DFT results

[r²SCAN+rVV10] (010)-oriented orthorhombic platinum silicide surface [Pnma], 5.5 Å thick film (remark: doubtful: it includes the strain energy of another functional's geometry): γ_surf = 1.8 J/m2
[MACE-MPA-0 (machine-learned potential)] (001)-oriented Ta2V surface [Fmmm], 13.3 Å thick film: γ_surf = 2.3 J/m2